Task: estimate the r2SCAN result for the (100) surface plane of mercuric sulfide (HgS) [Pmmn, no. 59] (8.4 Å film).
Answer: surface energy 0.22 J m-2

Task: estimate the HISS result for Pd8AuIn2 [Immm].
Answer: computed band gap 0.00 eV

Q: What does r2SCAN+rVV10 give for Ni2AuGa [P4/mmm]?
A: The D(E) averaged from about 0.4 eV below to about 0.4 eV above EF is 0.641 states/eV per atom.

Q: What does HISS+SOC give for Mo2ZrSiC4 [P3m1, no. 156]?
A: The computed band gap is 0.00 eV.

Task: estimate the PBEsol result for the (11-20) surface plane of Ni2Pd3Co2 [R3m, no. 160] (3.9 Å film).
Answer: work function Φ 4.73 eV

Q: What does LDA give for a neutral boron interstitial defect (B_i) in Rh6BaGe4 [P-6m2, no. 187] (33-atom cell, from the pure elements) (remark: doubtful: it includes the strain energy of another functional's geometry)?
A: The defect formation energy is 0.45 eV.

Task: estimate the PET-OMAD-S (machine-learned potential) result for the (100) surface plane of Nb7Ti [I4/mmm, no. 139] (4.6 Å film).
Answer: surface energy 2.09 J m-2

Q: What does PBEsol give for CdZn3Se2Te2 [R3m]?
A: The volume per atom is 26.5 Å³ per atom.

Task: estimate the PBEsol result for the (11-20) surface plane of NbTiHf2N4 [R3m, no. 160] (4.7 Å film).
Answer: work function Φ 3.62 eV

Task: estimate the r2SCAN result for a neutral vacant indium site (Va_In) (site 1 of 5) in ordered In0.875Ga0.125Sb [Pmm2, no. 25] (32-atom cell).
Answer: computed HOMO-LUMO gap 0.000 eV

Q: What does TASK give for Sn8Si7C [P1, no. 1]?
A: The D(E) averaged from about 0.4 eV below to about 0.4 eV above EF is 0.090 states/eV per atom.

Q: What does r2SCAN+rVV10 give for a neutral Se vacancy (next to 3 Ca, 1 Mn and 2 Sn) in Ca2MnSnSe4 [P2/m] (32-atom cell)?
A: The total spin magnetic moment of the cell is 20 Bohr magnetons and the largest on-site spin moment is 4.634 Bohr magnetons.

Task: estimate the r2SCAN+rVV10 result for substitutional bromine on the selenium site (Br_Se) (site 5 of 5) in Pt3ZrSe5Te3 [P3m1, no. 156] (1 in 15).
Answer: cell length a 3.857 Å, c-axis lattice parameter 22.47 Å, average distance from the dopant site to its 3 nearest neighbors 2.889 Å and per-atom volume change ΔV/V0 0.806 %

Q: What does LDA give for the (11-20) surface plane of Cu5Co2 [R-3m, no. 166] (3.7 Å film) (remark: doubtful: it includes the strain energy of another functional's geometry)?
A: The surface energy is 2.82 J m-2.

Task: estimate the PBEsol result for the (10-10) surface plane of In3NiLa3Ge2 [P-62m, no. 189] (12.9 Å film).
Answer: work function Φ 2.92 eV

Q: What does HSE06 give for neutral interstitial mercury (Hg_i) in HgLiRbF6 [P312, no. 149] (27-atom cell)?
A: The D(E) averaged from about 0.4 eV below to about 0.4 eV above EF is 0.381 states/eV per atom.

Q: What does WC give for a neutral Ag-on-Au antisite (site 2 of 3) in Ba2Au4AgSi3 [P-4m2] (30-atom cell)?
A: The D(E) averaged from about 0.4 eV below to about 0.4 eV above EF is 0.409 states/eV per atom.

Task: estimate the PBEsol result for the (100) surface plane of Ni2Sc2Si [Immm, no. 71] (5.8 Å film).
Answer: surface energy 1.94 J m-2

Q: What does HSEsol give for Al2Pd4Mg3 [P-3m1, no. 164]?
A: The D(E) averaged from about 0.4 eV below to about 0.4 eV above EF is 0.312 states/eV per atom.

Q: What does PBEsol give for the (010) surface of SrLaIr2Ge4 [Amm2] (4.4 Å film)?
A: The surface energy is 1.06 J m-2.

Q: What does LDA give for Ga2InCdAu7 [C2, no. 5]?
A: The D(E) averaged from about 0.4 eV below to about 0.4 eV above EF is 0.305 states/eV per atom.

Q: What does r2SCAN+rVV10 give for In substituting for Mo in MoO3-II [P21/m] (1 in 8)?
A: The cell length a is 3.923 Å, the unit cell dimension b is 3.689 Å, the c-axis lattice parameter is 7.089 Å, the average distance from the dopant site to its 4 nearest neighbors is 2.091 Å and the per-atom volume change ΔV/V0 is 0.691 %.

Q: What does r2SCAN give for substitutional zirconium on the titanium site (Zr_Ti) (next to 6 N) in MoTiCN [P-3m1, no. 164] (1 in 8)?
A: The D(E) averaged from about 0.4 eV below to about 0.4 eV above EF is 0.464 states/eV per atom.

Task: estimate the HSE12s result for Al5NiCoTi [I4mm, no. 107].
Answer: volume per atom 13.4 Å³ per atom

Task: estimate the PBEsol result for substitutional mercury on the silver site (Hg_Ag) (site 1 of 3) in Ag3CsF6 [P1, no. 1] (1 in 9).
Answer: ΔE_sub -0.59 eV

Q: What does HSE06 give for the (010) surface plane of magnesium telluride (MgTe) [Pmmn, no. 59] (7.0 Å film)?
A: The E_vac − E_VBM is 6.11 eV.

Task: estimate the LDA result for a neutral vacant aluminum site (Va_Al) (next to 9 Al and 3 Ga) in ordered Ga0.4Al0.6 [R-3m, no. 166] (65-atom cell).
Answer: D(E) averaged from about 0.4 eV below to about 0.4 eV above EF 0.380 states/eV per atom

Task: estimate the MACE-MPA-0 (machine-learned potential) result for Cs2PdTe2 [Pbam].
Answer: Hill shear modulus 5.62 GPa, Young's modulus E in the Hill approximation 15.24 GPa, Poisson's ratio (Voigt–Reuss–Hill average) 0.356, longitudinal acoustic velocity (polycrystalline average) 2.186 km/s, aggregate shear-wave velocity VS 1.034 km/s and Debye temperature (elastic) 101.6 K

Q: What does r2SCAN give for the (010) surface of ScZrGe4 [Amm2] (5.7 Å film)?
A: The D(E) averaged from about 0.2 eV below to about 0.2 eV above EF is 0.709 states/eV per atom.

Task: estimate the PBEsol result for the (001) surface of AgGaOS [P21/c] (11.6 Å film).
Answer: computed smallest direct gap 1.656 eV

Task: estimate the HSE06 result for the (100) surface plane of Ga2NiRhLa [P4/nmm, no. 129] (6.4 Å film) (remark: doubtful: it includes the strain energy of another functional's geometry).
Answer: surface energy 1.38 J m-2

Q: What does HSE06 give for the (001) surface plane of Pt8Ta [I4/mmm, no. 139] (7.8 Å film)?
A: The computed band gap is 0.00 eV.